[r²SCAN] Ni2Rh2AsP (space group P4mm) (remark: metallic, and in good metals electrons carry most of the heat): carrier thermal conductivity LσT at room temperature calculated with PBEsol = 49 W m-1 K-1, ratio of bulk to shear moduli (K/G) = 2.73, longitudinal sound velocity vL = 5.86 km/s, transverse sound velocity = 2.90 km/s, average sound velocity = 3.26 km/s, Debye temperature = 418 K, theoretical minimum κL = 1.2 W m-1 K-1